formula; symmetry; theory; remark; total magnetic moment per atom [μB per atom]
Tb₂O₃; P6₃22; DFT (r2SCAN); 4f moments left out; 0.00
LiAg₂VO₄; I4̄; DFT (r2SCAN); -; 0.00
Li₂CuVS₄; P4̄2m; r2SCAN+rVV10; -; 0.00
FeGeO3 clinopyroxene; C2/c; r2SCAN+U; -; 0.00
BiCdO₂I; P4mm; r2SCAN+D4; -; 0.00
MnCoPtAl; P4/nmm; DFT (r2SCAN); -; 1.25
LiYNi₂P₂; P3̄m1; DFT (PBE); -; 0.00
Hg₂CdO₂; C2/m; DFT (r2SCAN); -; 0.00
ThCl₄; I422; r2SCAN+rVV10; -; 0.00
Sr₄HgCdSn₂; R3̄m; DFT (r2SCAN); -; 0.00
InAl₃Te₆; P1; DFT (r2SCAN); -; 0.00
EuTcB4; Cmmm; DFT (r2SCAN); -; 1.11
Na4HgBi2; R-3m; DFT (PBE); -; 0.00
Sr₂MnTcO₆; I4/m; DFT (r2SCAN); -; 0.01
Sr₄Fe₃CrO₈; P4/mmm; DFT (r2SCAN); -; 0.00
PS₄; P1; r2SCAN+D4; -; 0.00
MnNbSbO₆; P312; r2SCAN+U; -; 0.00
ZrMoSi; Pnma; DFT (r2SCAN); -; 0.00
HfRhSn; F4̄3m; DFT (r2SCAN); -; 0.00
β-LiAl; Fd-3m; DFT (PBE); -; 0.00
KMoCl₄; P1̄; r2SCAN+rVV10; -; 0.50
TlAl₄As₅; I4̄; r2SCAN+rVV10; -; 0.00
UVSe₃; Pnma; DFT (r2SCAN); -; 1.00
KMgAs; P6₃/mmc; DFT (PBE); -; 0.00